First-principles data

formula, symmetry, case, method, remark, result
gas-phase dissociative ionization e⁻ + Ta(NtBu)(NEt2) → Ta(NEt2) + NtBu⁺ (rearranged) + 2 e⁻, -, -, PBE0-D3(BJ)//ωB97X-D3(BJ), not checked against measurements, reaction threshold energy from thermochemistry at 0 K 11.77 eV
gaseous Pt(OH)2⁺, -, "doublet, cation of: dihydroxoplatinum", B2GP-PLYP-D3(BJ)//ωB97X-D3(BJ), a ground state's spin is unsure, quartet–doublet electronic energy gap (EQ − ED) 0.28 eV
gaseous Hf(SH)3, -, name: tris(sulfanyl)hafnium, binary-encounter-Bethe (BEB) theory on Hartree-Fock orbitals with an ωB97M-V threshold, not checked against measurements; Hartree-Fock's electronic state may differ from DFT's, total electron impact ionisation cross-section at 8 eV 0.105 Å²; total electron impact ionisation cross-section at 10 eV 0.422 Å²; total electron impact ionisation cross-section at 12 eV 1.38 Å²; total electron impact ionisation cross-section at 15 eV 3.95 Å²; total electron impact ionisation cross-section at 20 eV 8.16 Å²; total electron impact ionisation cross-section at 30 eV 12.9 Å²
conversion of adsorbed CHC(O)O and adsorbed oxygen into adsorbed CC(O)O and adsorbed OH on Mo(110), -, -, RPBE//rev-vdW-DF2, not checked against measurements, "surface reaction energy ΔE, each adsorbate in its own cell 1.11 eV"
NiAl (CsCl structure) Σ3 (112)[11̄0] STGB containing Mn substituted for Al, -, 4.98 solute atoms per nm², PBEsol + Landauer transport, the same calculation in r2SCAN missed its lab check on pure metals' clean boundaries; what a magnetic solute adds depends strongly on the functional; may not be converged, spin-up channel area-specific resistance 0.764 fΩ m²; spin-down specific resistance 1.43 fΩ m²
polar orthorhombic (Pca21) ZrO₂ with Ca on 3.12% of the cation sites and compensating vacancies on 1.56% of the O sites, -, "(111) film at 0% biaxial strain, one quasi-random Zr31CaO63 cell, uniform polarization reversal with the polar and spacer layers swapping roles", DFT (r2SCAN), the same calculation in r2SCAN+rVV10 missed its lab check; real films switch at far lower fields, "intrinsic switching field from the maximum slope of the energy path, forward 7.9 MV/cm; homogeneous-switching coercive field from the path's steepest slope, backward 7.2 MV/cm"
otherwise H-terminated Si(001)-2×1, -, "gain peak (mostly the symmetric Si-H stretch of SiH3 bonded to Ge) in the infrared difference spectrum (after less before, reacting groups only, field normal to the surface, 20 cm-1 line width) of the step Si2H6(g) → SiH3* + SiH3* (at neighbouring atoms of two dimers in one row (bare Ge and bare Ge)), 2.4 nm² cell", r²SCAN+rVV10, the product may have lower forms, harm. freq. 2200 1/cm
"amorphous Si₃N₄, surface groups: 4.3 NH₂/nm² + 4.3 NH/nm²", -, "RuO4 adsorbed on a full inhibitor layer of trichloro(propyl)silane (bound by Si(nPr)Cl3 + H* → SiC3H7Cl2* + HCl; 2.6 per nm²), less one molecule per cell,, 1.16 nm² cell", transition-state theory on rev-vdW-DF2//r²SCAN+rVV10, not checked against measurements; one patch of a glass that a learned potential made; the slab has a lower form; with estimated vibrations, molecular desorption activation energy from the local Arrhenius slope at 250 °C 0.29 eV; log10 of the rate constant for non-dissociative desorption in s⁻¹ at 150 °C 11.9; log10 of the rate constant for non-dissociative desorption in s⁻¹ at 250 °C 12.6; log10 of the rate constant for non-dissociative desorption in s⁻¹ at 350 °C 13.0
interstitial O₂ molecule in a-InGaZnO of composition In:Ga:Zn = 2:1:1, -, "at a site beside a void where it rests at charge 0 as a triplet O2 molecule, with O bonded to no metal, and O bonded to Zn at 2.49 Å, Fermi level at the conduction band minimum, against O2 gas", HISS, "a learned potential made the glass; not checked against measurements, and a related check on crystals missed; without dispersion; one site in one model", formation energy in charge state 0 1.21 eV; formation energy in charge state -1 0.11 eV; formation energy in charge state -2 -0.54 eV
"Zr(NMe2)4 adsorbed on TiN(111), with a full layer of O in the places of the next N", -, "coverage 0.68 per nm², intact", rev-vdW-DF2, "partly dissociated, with a bond stretched by over 18%; an idealized termination; at best metastable, as a reacted form is lower in r2SCAN+rVV10; a bond of the surface opens", minimum N-Ti distance between adsorbate N and surface Ti 1.98 Å
[WO₃(OH)]- in aqueous media, -, "tetrahedral, singlet", ωB97M-V/SMD//B3LYP-D4 with no outer waters, -, lowest Wiberg bond index (WBI) among the tungsten–oxo bonds 1.46; highest W–oxo Wiberg bond order 1.48; Wiberg index for the tungsten–hydroxide bond 0.77
gaseous OF, -, name: oxygen monofluoride, PBE0-D3(BJ)//ωB97X-D3(BJ), this method's mean absolute error is over its lab check's limit, adiabatic EA 1.99 eV
bare (111) face of copper, -, "methoxo(methyl)bis(methylcyclopentadienyl)hafnium adsorbed on a full inhibitor layer of acetylacetone (enol) (bound by Hacac → C5H7O2* + ½ H2; 2.7 per nm²), less one molecule per cell,, 1.48 nm² cell", transition-state theory on rev-vdW-DF2//r²SCAN+rVV10, not checked against measurements; with estimated vibrations, molecular desorption activation energy from the local Arrhenius slope at 250 °C 0.85 eV; log10 of the rate constant for non-dissociative desorption in s⁻¹ at 150 °C 8.5; log10 of the rate constant for non-dissociative desorption in s⁻¹ at 250 °C 10.5; log10 of the rate constant for non-dissociative desorption in s⁻¹ at 350 °C 11.8
gas-phase elimination of atomic chlorine from LaCl₃(NH₃)⁺ yielding LaCl₂(NH₃)⁺, -, -, ωB97M-V//ωB97X-D3(BJ), not checked against measurements, ΔE of dissociation at 0 K 0.99 eV
fluorine interstitial (F_i) in amorphous In-Zn oxide with In:Zn = 5:1, -, "charge -1, as a fluoride ion, with F bonded to Zn at 2.01 Å, In at 2.14 Å", DFT (r2SCAN), a learned potential made the glass, "maximum harmonic wavenumber ν̃_max of the defect atoms, host held fixed 373 1/cm; Bader charge of that F -0.81 e"
two-atom system of uncharged O and Zr in free space, -, "lowest electronic state found, relative to the separate atoms", scalar-relativistic r²SCAN, not checked against measurements; r2SCAN's free Zr atom has a configuration that isn't the lowest in CCSD(T), interaction energy at a separation of 1.4 Å -3.955 eV; interaction energy at a separation of 1.5 Å -6.345 eV
polar orthorhombic (Pca21) HfO₂ with La on 6.25% of the cation sites and compensating vacancies on 1.56% of the O sites, -, "(111) film at -3% biaxial strain, one quasi-random Hf30La2O63 cell, single domain, axis 1 the long one and 3 along the polarization as counted from fluorite", DFT (r2SCAN), not checked against measurements, "effective piezoelectric coefficient d33,f of a clamped film along the film normal -7.45 pm/V"
gas-phase dissociative electron attachment e⁻ + YCl2(NEtMe) → YCl2⁻ + NEtMe, -, -, r²SCAN-D4//ωB97X-D3(BJ), not checked against measurements, reaction threshold energy from thermochemistry at 0 K 2.41 eV
gaseous SnH3(tBu)⁻, -, "doublet, anion of: (tert-butyl)trihydridotin", ωB97X-D3(BJ), the ion is at best metastable, Hirshfeld charge of the tin atom -0.06 e; lowest net charge from Hirshfeld population analysis on any single-atom H ligand of the central Sn -0.20 e; highest net Hirshfeld charge among H atoms bonded only to the central Sn -0.17 e; Hirshfeld (stockholder) charge of the tertiary butyl group -0.41 e; Hirshfeld spin on Sn 0.47; minimum spin population (Hirshfeld) of a terminal hydrogen atom bound to the central tin -0.01
a free-standing (112) film of 6 cation layers cut from anatase (I41/amd) TiO2, -, bare, r²SCAN+rVV10, the same calculation in HSE06 missed its lab check; the k-mesh can miss a band edge, depth of the bulk valence band maximum below the average of the two surface vacuum levels 8.18 eV
CaPdPb, Pnma, "r2SCAN structure, axes b < a < c", DFT (PBEsol), -, G/A (ballistic) across (001) 0.403 ×10¹⁵ S/m²; G/A (ballistic) across (100) 0.339 ×10¹⁵ S/m²; G/A (ballistic) across (010) 0.384 ×10¹⁵ S/m²; G/A (ballistic) across (110) 0.375 ×10¹⁵ S/m²; G/A (ballistic) across (101) 0.393 ×10¹⁵ S/m²; G/A (ballistic) across (011) 0.404 ×10¹⁵ S/m²
HfO₂/SiO₂/Si(001), -, Si atom (bonded to 4 O at 1.60 to 1.64 Å; 2.9 Å into the amorphous SiO2 from the Si/SiO2 interface at the channel's upper face) in a stack, r²SCAN ΔSCF on HSE06 geometries, atoms' shifts narrowly missed their lab check; one small model of the interface; the frozen core made Si's shifts 12% too large in test molecules; includes this model's interface dipole, Si 2p binding energy shift relative to the average inside the Si layer 4.07 eV
"In-Ga-Zn oxide (amorphous, 10:1:1 metal atomic ratio)", -, "O atom (neighbours Ga at 1.87 Å (which has 4 O), In at 2.07 Å (5 O), In at 2.09 Å (3 O); 3.29 Å from the defect) at an O vacancy (charge +1; the missing O was bonded to 3 In; nearest metals In at 1.7 Å, In at 2.2 Å, In at 2.3 Å, In at 3.2 Å and In at 3.6 Å)", DFT (r2SCAN), not checked against measurements; a learned potential made the glass; this form is never the stable one in HSE06, isotropic component of the ¹⁷O hyperfine tensor -34.1 MHz; smallest-magnitude principal component of the oxygen-17 hyperfine interaction -24.3 MHz; intermediate-magnitude principal value of the ¹⁷O hyperfine tensor -24.6 MHz; oxygen-17 principal hyperfine parameter A of largest magnitude -53.4 MHz
a-InGaZnO₄ (cooling rate 270 K/ps), -, O atom (of those within 4 Å) whose 1s level changes most at an O vacancy (charge +2), r²SCAN with a full core hole, such values missed their lab check; a learned potential made the glass; some sites aren't minima in HSE06; some sites include a lasting rearrangement of the glass, "O K-edge absorption centroid shift relative to the same atom without the defect, averaged over 16 sites -0.01 eV; lowest value over 16 sites of the oxygen K-edge X-ray absorption centroid shift, referenced to the same atom without the defect -0.48 eV; shift in the center of gravity of the O K-edge absorption spectrum relative to the same atom in the defect-free structure, highest value among 16 sites 0.32 eV; O K-edge XAS centroid shift std. dev. (1σ, 16 sites) 0.22 eV; ⟨ΔE_centroid⟩ (O K-edge XAS, same atom with defect minus without, mean over the 3 sites bonded to 1 In and 2 Ga) -0.13 eV; shift of the centroid of the O K-edge absorption (relative to the same atom without the defect, mean over the 4 sites where it's bonded to 1 In, 1 Ga and 2 Zn) -0.06 eV"
gas-phase reaction SiMe3(NHSiMe3) + HF → SiMe2F(NHSiMe3) + CH4, -, -, r²SCAN-D4//PBE0-D3(BJ), not checked against measurements; the barrier from the reactants' complex may be much higher, "one-step enthalpic barrier at 298 K, measured from the isolated reactants 103.7 kJ/mol"
amorphous SiO2 with 4.1 OH per nm², -, "reaction Ru(tmm)(CO)3 → Ru(tmm)(CO)2* + CO (Ru(tmm)(CO)3 = tricarbonyl(trimethylenemethane)ruthenium) at a full inhibitor layer of tris(dimethylamino)(methyl)silane (bound by SiMe(NMe2)3 + H* → SiC5H15N2* + C2H7N; 1.4 per nm²), less one molecule per cell,, 1.45 nm² cell, gas at 10 Pa", transition-state theory on rev-vdW-DF2//r²SCAN+rVV10, not checked against measurements; an unconfirmed saddle; one patch of a glass that a learned potential made; the slab has a lower form; with estimated vibrations, "log₁₀ of the net reaction rate per surface site (s⁻¹) at 150 °C, side reactions ignored -16.5; log₁₀ of the net reaction rate per surface site (s⁻¹) at 250 °C, side reactions ignored -13.7; log₁₀ of the net reaction rate per surface site (s⁻¹) at 350 °C, side reactions ignored -11.7"
Ni(dmap)2 adsorbed on Ni-terminated δ-Ni2Si(100) (axes b < a < c) precovered with 5.1 I per nm², -, "1.57 nm² cell, dmap: 1-dimethylamino-2-propoxide", rev-vdW-DF2, -, Bader charge on the adsorbate (net) 0.35 e; adsorption-induced work function change -1.15 eV; maximum harmonic vibrational wavenumber of the adsorbate 3058 1/cm
complexation reaction [Bi(H₂O)₈]³⁺ + C₂H₈N₂ = [Bi(C₂H₈N₂)(H₂O)₅]³⁺ + 3 H₂O in water, -, "ligand, in any protonation state: ethylenediamine", PBE0-D3(BJ)/SMD//B3LYP-D4 with 12 explicit outer waters, the same calculation in ωB97M-V/SMD missed its lab check; the method's mean absolute error on like measurements is 2.2 log units; a structure keeps a stray imaginary mode, log10 of the complex formation constant at 25 °C 13.0
"Ru(EtCp)2 adsorbed on fluorinated monoclinic HfO2(-111), with 18.3 F per nm²", -, "coverage 0.76 per nm², intact", r²SCAN+rVV10, "not checked against measurements; the surface is metastable, as it has a lower form; a bond of the surface opens", "adsorption energy, defined as E(adsorbate/surface) − E(surface) − E(free adsorbate) -0.77 eV"
anatase TiO₂ supercell of 8 formula units with 2 Ti replaced by Mg and 2 O vacancies, -, "lowest arrangement found, stress-free, space group P21", DFT (PBEsol), not checked against measurements; the anatase cell is probably only metastable; the anatase cell is partly reconstructed, "lowest zone-center optical phonon frequency of the 22-atom cell without LO-TO splitting 76 1/cm; maximum optical phonon frequency at Γ (22-atom cell, LO–TO splitting neglected) 947 1/cm"
unsupported 6-cation-layer (001) slab cleaved from ferroelectric o-Hf₀.₅Zr₀.₅O₂ (Pca21), -, "polar axis c, Hf and Zr in alternate planes, 1×2 cell, with 2 × (OH⁻ added on the positive face and H⁺ added on the negative face), doped with 2 N for O and 1 O vacancy per 53 Å² cell, dopants in the middle layers", r²SCAN+rVV10, not checked against measurements; includes the doped film's leaving its phase; sensitive to the arrangement of H; its sign can depend on which middle layer the dopants took, doping-induced change in the vacuum level difference (positive polar surface minus negative polar surface) -1.82 eV
HCOO* → HCO* + O* on Ru(101̄1), -, -, harmonic transition-state theory on optB88-vdW//rev-vdW-DF2, the same calculation in rev-vdW-DF2 missed its lab check on barriers, "lg(k_fwd/s⁻¹) at 200 °C 4.3; lg(k_fwd/s⁻¹) at 300 °C 5.7; lg(k_fwd/s⁻¹) at 400 °C 6.7; log10 of the site-normalized backward rate constant in s⁻¹ at unit coverages, 300 °C 0.8"